Simulation summary

According to DFT (r2SCAN), orthorhombic Ni4Si4Y3 [Immm] has a plasma frequency of 3.99 eV, a rms Fermi velocity of 4.09 ×10⁵ m/s, a resistivity times mean free path of 13.3 ×10⁻¹⁶ Ω m², a lowest plasma frequency of 3.34 eV, a highest plasma frequency of 4.34 eV and a resistivity times mean free path along best axis of 10.7 ×10⁻¹⁶ Ω m².
At the DFT (r2SCAN) level, orthorhombic PdSiTi [Pnma] shows an electrons per atom (filled shells, Ti 3d) of 2.9, a band centre from the Fermi level (filled shells, Ti 3d) of -1.79 eV, an electrons per atom (filled shells, Pd 4d) of 9.2, a band centre from the Fermi level (filled shells, Pd 4d) of -4.29 eV, an electrons per atom (filled shells, Si 3p) of 3.1 and a band centre from the Fermi level (filled shells, Si 3p) of -3.55 eV.
At the r2SCAN+U level, monoclinic CrF8H2Na2 [C2/m] shows an other spins edge below the valence band top of 1.48 eV and an other spins edge above the conduction band bottom of 1.47 eV.
At the r2SCAN + spin-orbit coupling level, tetragonal Br2CeCl4Rb2 [I4/mmm] shows a valence spin splitting of 0.00 meV, a valence spin splitting coefficient α of 0.00 eV Å, a conduction spin splitting of 0.00 meV and a conduction spin splitting coefficient α of 0.00 eV Å.
According to r2SCAN+rVV10, monoclinic Cl4ErK [C2/c] has a hole mass (along a) of 1.1 m_e.
At the DFT (r2SCAN) level, ScTiAl2 [P4/mmm] shows an interband ε2 (0.5 eV) of 38, an interband ε2 (0.75 eV) of 33, an interband ε2 (1 eV) of 34, an interband ε2 (1.25 eV) of 27, an interband ε2 (1.5 eV) of 22 and an interband ε2 (2 eV) of 17.
According to r2SCAN+U shifted to the HSE06 gap, monoclinic AsO5W [C2/c] has a refractive index at 589 nm (along b) of 2.08, a refractive index at 589 nm (nearly perpendicular to the bc plane) of 2.13 and a refractive index at 589 nm (at 8° from c) of 2.41.
According to r2SCAN+rVV10, trigonal Bi2Cl9Tl3 [P321] has an electron density of states mass of 2.6 m_e, an effective density of conduction states at 300 K of 1.1e+20 per cm³, a distance to the next conduction band of 0.00 eV, a hole mass of 1.3 m_e, a hole density of states mass of 2.1 m_e and an effective density of valence states at 300 K of 7.6e+19 per cm³.